Computed values

When monoclinic Ca₂HfBiO₆ (C2/m, No. 12) is calculated with r²SCAN, the average distance from Ca to its 5 nearest neighbors is 2.403 angstrom.